Computed values

Formula, Space group, Case, Functional, Result, lab value
ZrAgZn, P4/nmm, (001) surface, RPBE, adsorption energy of intact O₂ (RPBE) -0.25 eV, -
hexagonal Mg₅Pd₂, "P6₃/mmc, #194", (112̄0) surface plane, r²SCAN, surface energy γ 1.00 J/m², -
Nb, Im-3m, (100) surface, r²SCAN, workfunction 3.53 eV, "work function = 4.02 eV (single crystal, (100) face)"
Ni3Bi2S2, C2/m, -, r²SCAN, net magnetic moment μ 0.00 μB per atom, -